We ran DD-PBE0 on HSE06 geometries on the complex formed by an O dopant on a C site and a S dopant on a C site (OC–SC) in 4H-carborundum (P6_3mc, #186) (4H polytype, charge +1, spin 1/2, on the hexagonal site of C and the hexagonal site of C, about C1 symmetry, nucleus: Si with 1 O at 1.77 Å and 3 C at 1.84 to 1.88 Å, 3.22 Å from the atom with the most spin) (remark: probably depends on the cell's size; sensitive to the k-mesh; rough, as it's sensitive to the k-mesh; the isotropic part lacks core polarization) and found that its isotropic hyperfine interaction with the ²⁹Si nucleus is -54.5 MHz and its anisotropic ²⁹Si hyperfine constant b (A∥ = a + 2b) is -1.29 MHz.

When the gas-phase abstraction NbH3Cp2 + NH2 → NbH2Cp2 + NH3 is calculated with ωB97X-D3(BJ), the entropy change from separated reactants to the transition state on the doublet potential energy surface at 298 K and 1 bar is -123.4 J/(mol K) and the ΔE_ZPE (doublet TS minus separated reactants) is 5.8 kJ/mol.